Calculated properties

With optB88-vdW//rev-vdW-DF2, we obtain for the reaction AlH(CH3)2* + ScCl3* → AlH(CH3)2Cl* + ScCl2* on Al/Sc-terminated Al3Sc(111) (remark: this method puts whole depositions too far uphill) a Δ_rE for separately adsorbed species of 0.70 eV.

With ωB97M-V//r²SCAN+rVV10, we obtain for the reaction [C2H3O2]* + MoO2Cl2 → Cl* + [C2H3O2]MoO2Cl* at a full inhibitor layer of acetic acid (bound by AcOH + OH* → C2H3O2* + H2O; 3.9 per nm²), less one molecule per cell, on amorphous Ta2O5 with 4.7 OH per nm² (1.27 nm² cell) (remark: not checked against measurements; in the adsorbed product the ligand only bridges to the surface; one patch of a glass that a learned potential made; the slab has a lower form) a ΔE_r for forming the adsorbed products from the non-interacting reactants of -1.31 eV.

Calculations on the dissociation of adsorbed CHCC into adsorbed CH and C2 on the Al-terminated Al3Ta(110) surface with optB88-vdW//rev-vdW-DF2 (remark: not checked against measurements) yield a Δ_rE for separately adsorbed species of 1.29 eV.

With RPBE//rev-vdW-DF2, we obtain for scission of SiClI* into SiI* and Cl* on Si-terminated MnP-type RhSi(011) (cell axes ordered b < a < c) (remark: not checked against measurements) a Δ_rE for separately adsorbed species of -0.26 eV.

Calculations on the reaction O-H* + SiMe2(nOct)(NMe2) → O-SiMe2(nOct)* + HNMe2 (SiMe2(nOct)(NMe2) = (dimethylamino)dimethyl(octyl)silane) on a-SiO2 slab with 4.1 surface OH per nm² (slab cell with a surface area of 2.90 nm²) with r²SCAN+rVV10 (remark: not checked against measurements; one patch of a glass that a learned potential made; the gaseous product is hardly bound there; the slab has a lower form) yield a ΔE_r for forming the adsorbed products from the non-interacting reactants of -0.67 eV.

With rev-vdW-DF2, we obtain for the reaction AlI2(a) → AlI(a) + I(a) on Al-terminated γ-TiAl(110) (remark: this method puts whole depositions too far uphill) a Δ_rE for separately adsorbed species of 0.17 eV.

Calculations on the reaction Ru(C6H6)(chd)* → Ru(cyclo[CCHCHCHCHCH])(chd)* + H* on Al-terminated RuAl(100) (chd: 1,3-cyclohexadiene) with optB88-vdW//rev-vdW-DF2 (remark: this method puts whole depositions too far uphill) yield a Δ_rE for separately adsorbed species of -2.16 eV.

Calculations on the reaction H* + H* → H2(g) (recombinative desorption) at two bonded surface atoms (Ga-H and As-H) on otherwise bare Al0.5Ga0.5As(110) (lateral cell area of 1.36 nm²) with rev-vdW-DF2//r²SCAN+rVV10 (remark: not checked against measurements; one random arrangement of the alloy) yield a reaction energy with products at infinite separation of -0.01 eV, an E_rxn, adsorbed final state, no desorption of -0.06 eV and a ΔE_des of the gaseous product of 0.05 eV.

Calculations on the reaction [C6H6N]* + HfCl4 → Cl* + [C6H6N]HfCl3 at a full inhibitor layer of aniline (bound by aniline + OH* → C6H6N* + H2O; 2.7 per nm²), less one molecule per cell, on a-TiO2 slab with 4.1 surface OH per nm² (slab cell with a surface area of 1.46 nm²) with HSE06-D3(BJ)//r²SCAN+rVV10 (remark: not checked against measurements; in the adsorbed product the ligand only bridges to the surface; one patch of a glass that a learned potential made) yield a ΔE_r for forming the adsorbed products from the non-interacting reactants of -1.56 eV.

With RPBE//r²SCAN+rVV10, we obtain for the reaction SiCl3* → SiCl2* + Cl* (decomposition of an adsorbed fragment; the group's Cl moves to a surface Si atom that is two bonds from its site, and its Si atom bonds to a surface Ge atom that is two bonds from its site) at the two atoms of one dimer (Si-SiCl3 and Si-Cl) on otherwise uncovered Si0.5Ge0.5(001)-2×1, commensurate with the silicon lattice at −2.0% strain (lateral cell area of 2.36 nm²) (remark: not checked against measurements; a state with two lone dangling bonds may have a lower, spin-polarized form; one random arrangement of the alloy; the reference surface relaxed to a lower form) a Δ_rE of 0.21 eV.

Calculations on the surface reaction SiF2I2* → SiF2I* + I* on the Si-terminated IrSi(011) surface (axes b < a < c) with RPBE//rev-vdW-DF2 (remark: not checked against measurements) yield a Δ_rE for separately adsorbed species of -1.81 eV.

With HSE06-D3(BJ)//r²SCAN+rVV10, we obtain for the reaction N-H* + MoO2Br2 → N-MoOBr2(OH)* on AlN(0001), with NH2 on three in four of the top Al atoms and NH3 on the rest (1.00 nm² cell) (remark: not checked against measurements; other bonds change too; the polar slab has an unscreened field) an annealed-surface reaction energy, separated reactants to adsorbed products of -1.31 eV.

With optB88-vdW//r²SCAN+rVV10, we obtain for the reaction MoO2Cl2 → MoO2Cl* + Cl* at a full inhibitor layer of chlorotrimethylsilane (bound by SiMe3Cl → SiC3H9* + Cl*; 2.0 per nm²), less one molecule per cell, on bare molybdenum(110) (slab cell with a surface area of 1.54 nm²) (remark: not checked against measurements) a ΔE_r for forming the adsorbed products from the non-interacting reactants of -5.08 eV.

Calculations on Mo(NH2)I* dissociation to Mo(NH)I* and H* on the Mo/N termination of β-Mo2N(001) with RPBE//rev-vdW-DF2 (remark: this method puts whole depositions too far uphill; the program warned about an electronic state) yield a Δ_rE for separately adsorbed species of 0.06 eV.

Calculations on the reaction CH3NH* → CH2NH* + H* on Ni/Si-terminated NiSi(111) with RPBE//rev-vdW-DF2 (remark: not checked against measurements) yield a Δ_rE for separately adsorbed species of -0.20 eV.

Calculations on the reaction H* + H* → H2(g) (recombinative desorption) at neighbouring atoms of two dimers in one row (Si-H and Si-H) on H-terminated Si(001)-(2×1) under +3.0% biaxial strain (lateral cell area of 2.51 nm²) with r²SCAN+rVV10 (remark: not checked against measurements) yield a reaction energy with products at infinite separation of 2.26 eV, an E_rxn, adsorbed final state, no desorption of 2.22 eV and a ΔE_des of the gaseous product of 0.04 eV.

With ωB97M-V//r²SCAN+rVV10, we obtain for the reaction OH* + tBuCOOH → O2CtBu* + H2O (tBuCOOH = pivalic acid) on a-Al2O3 slab with 7.2 surface OH per nm² (slab cell with a surface area of 1.11 nm²) (remark: not checked against measurements; one patch of a glass that a learned potential made; other bonds change too; the slab has a lower form) a reaction energy to the fully separated products, referenced to the separated reactants of -0.30 eV and a gaseous product desorption energy of 1.09 eV.

Calculations on the reaction Hf(NMe2)4 → Hf(NMe2)3* + NMe2* (Hf(NMe2)4 = tetrakis(dimethylamido)hafnium) on bare platinum(111) (slab cell with a surface area of 1.07 nm²) with RPBE//r²SCAN+rVV10 (remark: not checked against measurements; its electronic state is in doubt) yield an annealed-surface reaction energy, separated reactants to adsorbed products of 0.39 eV.

Calculations on the elementary step CH2CNCH* → CHCNCH* + H* at the Al/Ir-terminated (110) surface of IrAl with rev-vdW-DF2 (remark: not checked against measurements) yield a Δ_rE for separately adsorbed species of -0.08 eV.

Calculations on the reaction Mo(NMe2)4 → Mo(NMe2)3* + NMe2* (Mo(NMe2)4 = tetrakis(dimethylamido)molybdenum) at a full inhibitor layer of (dimethylamino)trimethylsilane (bound by SiMe3(NMe2) → SiC5H14N* + ½ H2; 2.0 per nm²) on bare W(110) (1.48 nm² cell) with optB88-vdW//r²SCAN+rVV10 (remark: not checked against measurements; a product has no bond to the surface, and might desorb; the inhibitors move aside, over an unknown barrier) yield a ΔE_r for forming the adsorbed products from the non-interacting reactants of 0.44 eV.

With RPBE//rev-vdW-DF2, we obtain for the reaction TiI4* + Si* → TiI3* + SiI* on Si-terminated C54-TiSi2(111) (remark: this method puts whole depositions too far uphill; the surface itself rearranges) a Δ_rE for separately adsorbed species of -0.43 eV.

Calculations on the reaction Si-CH3 + H2 → Si-H + CH4 of one molecule with one Si-CH3 bond in low-k organosilicate glass (SiCOH) with a 1:1 CH3:Si ratio (Si22C22O33H66 supercell) (at a typical Si–C linkage of 1.84 Å, target Si bonded to 3 O and 1 C, leaving C to 3 H and 1 Si, with Si–C–X angles of 111°, 111° and 111°) with r²SCAN+rVV10 (remark: this method missed its lab check on reaction energies; the glass is a bond-switching model) yield an energy change on reaction (starting from the free gas and the empty glass, by-product lost to the gas phase, negative if energetically favoured) of -0.03 eV.

With r²SCAN+rVV10//rev-vdW-DF2, we obtain for *CH2C(CH)OH → *CH2C(CH)O + *H over Cu(111) (remark: not checked against measurements) a Δ_rE for separately adsorbed species of 0.26 eV.

Calculations on the reaction Mo(N(CH3)2)* + H* → Mo* + HN(CH3)2* on Si-terminated tetragonal MoSi2(112) with rev-vdW-DF2 (remark: this method puts whole depositions too far uphill) yield a Δ_rE for separately adsorbed species of 0.68 eV.

Calculations on the CHCHCHCHC* + O* → CCHCHCHC* + OH* step on the (0001) surface of Ru with optB88-vdW//rev-vdW-DF2 (remark: not checked against measurements) yield a Δ_rE for separately adsorbed species of 0.29 eV.

Calculations on c-[C(CH2CH3)(O)CHCHCHCH]* + O* → c-[C(CH2CH3)(O)CHCCHCH]* + OH* on Rh(211) with RPBE//rev-vdW-DF2 (remark: not checked against measurements) yield a Δ_rE for separately adsorbed species of 0.52 eV.

Calculations on the reaction Al(dmap)* → Al* + dmap* on Al/Ni-terminated NiAl(110) (dmap: 1-dimethylamino-2-propoxide) with rev-vdW-DF2 (remark: this method puts whole depositions too far uphill) yield a Δ_rE for separately adsorbed species of 1.22 eV.

With r²SCAN+rVV10//rev-vdW-DF2, we obtain for the reaction cyclo[C(CHC)CHCHCHCH]* + O* → cyclo[C(CHC)CCHCHCH]* + OH* on Ir(111) (remark: not checked against measurements) a Δ_rE for separately adsorbed species of 0.78 eV.

With rev-vdW-DF2 on r²SCAN+rVV10 geometries, we obtain for the reaction Si-N + HF → Si-F + H-N of one molecule with one Si-N bond in non-crystalline Si3N4 (local geometry of one site selected for a low transition state: Si–N 1.63 Å, Si–N–Si 113°, 4 N nearest neighbours at the attacked Si, 2 Si at the leaving N) (remark: the same calculation in r2SCAN+rVV10 missed its lab check on reaction energies; a learned potential made the glass; the molecule splits at another bond first; the attacked bond doesn't fully break) an energy change on reaction, starting from the free gas and the gas-free glass (negative when favoured) of -0.91 eV.

Calculations on the reaction OH* + AcOH → OAc* + H2O (AcOH = acetic acid) on disordered RuO2 layer on Ru(0001), with 3.8 OH per nm² (a model of ruthenium's native oxide) (slab cell with a surface area of 1.57 nm²) with rev-vdW-DF2//r²SCAN+rVV10 (remark: not checked against measurements; its electronic state is in doubt; one patch of a glass that a learned potential made; the path is probably at a poor site) yield a ΔE_r for forming the adsorbed products from the non-interacting reactants of -0.99 eV, a reaction energy to the fully separated products, referenced to the separated reactants of -0.25 eV and a gaseous product desorption energy of 0.75 eV.

With optB88-vdW//rev-vdW-DF2, we obtain for the reaction SiCl3N(C(CH3)(NCH(CH3)2))(CH(CH3)2)* → iPr-amd* + SiCl3* on Si-terminated CoSi2(111) (iPr-amd: N,N'-diisopropylacetamidinate) (remark: not checked against measurements; a lower, chelated state may have been missed) a Δ_rE for separately adsorbed species of -1.34 eV.

Calculations on the reaction Sn (second layer) + Si (top layer) → Sn (top layer) + Si (second layer) (direct exchange between the top two layers; the two bonded atoms swap places directly, with no adatom or vacancy to help) on clean Si(001)-2×1 at an in-plane strain of +3.0% (lateral cell area of 2.51 nm²) with rev-vdW-DF2//r²SCAN+rVV10 (remark: not checked against measurements) yield a Δ_rE of -0.50 eV and a reaction energy for forming the product at the most favorable site found of -0.61 eV.